DFT results

At the DFT (r2SCAN) level, BeSc2Se4 (space group Fd-3m) shows a mass density of 4.48 g cm⁻³, an energy relative to the most stable decomposition products of 66 meV atom⁻¹ and a cohesive energy (E_coh) of 4.75 eV per atom.
At the hybrid DFT (HSE06) level, BaSr2GeO5 (space group I4/mcm) shows a cell volume per atom of 15.5 Å3/atom.
At the DFT (r2SCAN) level, the (111) surface of Be49C17N10 (space group F-43m) shows a surface energy γ of 1.32 J/m².
At the DFT (r2SCAN) level, Ca23HgSb8(BO3)8 (space group P3) (remark: or more) shows a m*e along the heaviest axis of 50 m₀.